First-principles data

Si₃₆N₂₂C₂₈H₅₄ model of a-SiCN:H at 39 at% H, reaction Si-C + HCl → Si-Cl + H-C of one molecule with one Si-C bond, at one 1.85 Å bond picked as typical, with the attacked Si bonded to 1 H, 1 N and 2 C, and the leaving C to 1 H and 3 Si at angles of 106°, 110° and 116° to the bond, with the molecule beside it, before it reacts by r2SCAN+rVV10 (remark: the glass is a bond-switching model) -> net charge on the attacked Si by Bader partitioning 2.83 e, net Bader charge on the departing C -2.14 e, QTAIM charge of the molecule's Cl atom -0.36 e, net atomic charge of the transferred H from Bader analysis 0.31 e